Q: What does DFT-r2SCAN give for Au₂NV [Imm2, orthorhombic]?
A: The density is 14.55 g/cm^3, the energy relative to competing phases is 121 meV per atom, the E_coh is 4.63 eV per atom and the electronic DOS g(EF) is 0.22 per eV per atom.

Task: estimate the DFT-r2SCAN result for CeYO3 [Pnma].
Answer: density 6.11 g/cm^3, energy relative to competing phases 42 meV per atom and E_coh 7.04 eV per atom

Task: estimate the r2SCAN+rVV10 result for Mg₃PSb [Ibca, orthorhombic].
Answer: density 2.97 g/cm^3, energy relative to competing phases 41 meV per atom and E_coh 2.97 eV per atom

Task: estimate the r2SCAN+D4 result for BiCdLi [F4̄3m, cubic].
Answer: density 6.85 g/cm^3, energy relative to competing phases -39 meV per atom and electronic DOS g(EF) 0.00 per eV per atom